Rh$_2$TcMo [I$\bar{4}$m2]; isotropic Eliashberg theory in PBEsol; superconducting temperature by isotropic Eliashberg theory 8.3 K
thallium hexachlorohafnate [Fm$\bar{3}$m]; r2SCAN+rVV10; theoretical least direct gap 4.34 eV
tungsten dioxydifluoride [Cc]; r2SCAN+rVV10; net magnetic moment 0.0 μB/atom
Y$_3$GePo$_2$ [P$\bar{3}$m1]; r2SCAN+rVV10; net magnetic moment 0.0 μB/atom
CdLi$_4$P$_2$ [R3m]; HSE06; theoretical band gap 1.8 eV
GaNi$_2$Y$_2$ [Immm]; r2SCAN; formation energy -0.6 eV/atom
AcHO [P4/nmm]; r2SCAN; net magnetic moment 0.0 μB/atom
niobium monophosphide [I4$_1$md]; r2SCAN+rVV10; density 6.48 g/cm³; energy above competing phases -166 meV/atom; cohesive energy 6.29 eV/atom; states at Fermi level 0.05 per eV per atom; vs lab value: density = 6.5 g/cm³ (tetragonal, 298 K)